Within WC, Ge substituting for In in a sheet of InSbO3 (1 in 6) is found to have a net spin magnetisation per cell of 0.985 Bohr magnetons and a maximum local spin moment of 0.235 Bohr magnetons.

Within DFT (LDA), a neutral Mn-on-I antisite in Mn2GeI6 (P-31m) (27-atom cell) (remark: not the ground state) is found to have a net spin magnetisation per cell of 32 Bohr magnetons and a maximum local spin moment of 4.681 Bohr magnetons.

Within DFT-PBEsol, a neutral La vacancy (site 1 of 4) in H-type La$_{2}$Si$_{2}$O$_{7}$ (44-atom cell) is found to have a net spin magnetisation per cell of 3 Bohr magnetons and a maximum local spin moment of 0.451 Bohr magnetons.

A neutral Al vacancy (site 1 of 2) in Al1 Ba2 O6 Ru1 (R$\bar{3}$m, No. 166) (40-atom cell) was studied in DFT-r2SCAN (remark: not the ground state), where its net spin magnetisation per cell equals 9 Bohr magnetons and its maximum local spin moment equals 1.683 Bohr magnetons.

Ge-site Sb (site 1 of 2) in Ge2 Nb1 O8 Y1 (I$\bar{4}$m2, No. 119) (1 in 6) was studied in SOGGA (remark: doubtful), where its net spin magnetisation per cell equals 0.108 Bohr magnetons and its maximum local spin moment equals 0.022 Bohr magnetons.

Within DFT-r2SCAN, O-site N (3-fold site) in M-GdTaO$_{4}$ (1 in 16) is found to have a net spin magnetisation per cell of 29 Bohr magnetons and a maximum local spin moment of 6.753 Bohr magnetons.

Neutral interstitial Se in Mn1 Se1 (I$\bar{4}$m2, No. 119) (32-atom cell) was studied in DFT (LDA), where its net spin magnetisation per cell equals 0.000 Bohr magnetons and its maximum local spin moment equals 4.453 Bohr magnetons.

Within DFT-PBEsol, a neutral Y-on-Zn antisite in YInZnS3 (Cmcm) (36-atom cell) (remark: doubtful: two programs disagree under PBEsol) is found to have a net spin magnetisation per cell of 0.998 Bohr magnetons.

Vanadium-site Ti (site 2 of 2) in In1 O8 V2 Y1 (I$\bar{4}$m2, No. 119) (1 in 8) was studied in DFT (LDA) (remark: doubtful), where its net spin magnetisation per cell equals 0.000 Bohr magnetons and its maximum local spin moment equals 0.000 Bohr magnetons.

Within WC, O-site Cl in cubic perovskite BaFeO$_{3}$ (1 in 24) (remark: doubtful: the result may owe much to the strain of another method's geometry) is found to have a net spin magnetisation per cell of 32.05 Bohr magnetons and a maximum local spin moment of 3.384 Bohr magnetons.

Within DFT-PBEsol, Mn substituting for Sn in kesterite Cu2ZnSnSe4 (I-4) (1 in 4) is found to have a net spin magnetisation per cell of 3 Bohr magnetons and a maximum local spin moment of 3.540 Bohr magnetons.

A neutral As interstitial in CaMg2PAs (P3m1) (30-atom cell) was studied in DFT-r2SCAN, where its net spin magnetisation per cell equals 1 Bohr magnetons and its maximum local spin moment equals 0.200 Bohr magnetons.

Within DFT-PBEsol, neutral interstitial Sc in At6 Cs2 Rb1 Sc1 (Fm$\bar{3}$m, No. 225) (30-atom cell) (remark: doubtful: the moment doesn't fit the electron count, so bands are partly filled on this k-mesh) is found to have a net spin magnetisation per cell of 1.422 Bohr magnetons and a maximum local spin moment of 0.707 Bohr magnetons.

Sr-site Na in O6 Rh1 Sc1 Sr3 (R$\bar{3}$c, No. 167) (1 in 12) was studied in DFT-r2SCAN, where its net spin magnetisation per cell equals 1 Bohr magnetons and its maximum local spin moment equals 0.144 Bohr magnetons.

Within WC, a neutral F vacancy (site 2 of 3) in Au1 F5 Mg1 (P$\bar{1}$, No. 2) (28-atom cell) is found to have a net spin magnetisation per cell of 1 Bohr magnetons and a maximum local spin moment of 0.603 Bohr magnetons.

Se-site Sb in Cd6 Mg1 Se1 Te6 (R3m, No. 160) (1 in 4) was studied in r²SCAN+rVV10, where its net spin magnetisation per cell equals 1 Bohr magnetons and its maximum local spin moment equals 0.302 Bohr magnetons.

Al-site Fe in L10 MnAl (1 in 16) was studied in DFT-PBEsol (remark: doubtful), where its net spin magnetisation per cell equals 38.57 Bohr magnetons.

Within r²SCAN+rVV10, Ge-site Sc (site 1 of 2) in Ge1 Se2 (Fdd2, No. 43) (1 in 12) (remark: doubtful) is found to have a net spin magnetisation per cell of 0.330 Bohr magnetons and a maximum local spin moment of 0.052 Bohr magnetons.

Within DFT-r2SCAN, Pd substituting for Cu in Cu2MnSiSe4 (Pmn21) (1 in 8) is found to have a net spin magnetisation per cell of 19 Bohr magnetons and a maximum local spin moment of 4.410 Bohr magnetons.

Ag-site Hg in Ag1 Br3 Mn1 (C2/m, No. 12) (25% Hg) was studied in DFT-r2SCAN, where its net spin magnetisation per cell equals 19 Bohr magnetons and its maximum local spin moment equals 4.502 Bohr magnetons.

Within r²SCAN+D3(BJ)-ATM, a neutral S-on-In antisite (next to 1 Ga and 3 Se) in a sheet of In3GaSe3S (32-atom cell) is found to have a net spin magnetisation per cell of 1 Bohr magnetons and a maximum local spin moment of 0.496 Bohr magnetons.

Mn substituting for Cu in Cu2CdGeS3Te (Cm) (1 in 8) was studied in DFT-r2SCAN (remark: doubtful: the moment doesn't fit the electron count, so bands are partly filled on this k-mesh), where its net spin magnetisation per cell equals 4.193 Bohr magnetons and its maximum local spin moment equals 4.180 Bohr magnetons.

Within LAK, In-site Mg in spinel CdIn$_{2}$O$_{4}$ (Fd$\bar{3}$m, No. 227) (25% Mg) is found to have a net spin magnetisation per cell of 1 Bohr magnetons and a maximum local spin moment of 0.130 Bohr magnetons.

A neutral Rb vacancy (7-fold site) in Rb2LiVO4 (Cmc21) (32-atom cell) was studied in DFT-PBEsol (remark: doubtful: the cell isn't fully relaxed), where its net spin magnetisation per cell equals 1 Bohr magnetons and its maximum local spin moment equals 0.104 Bohr magnetons.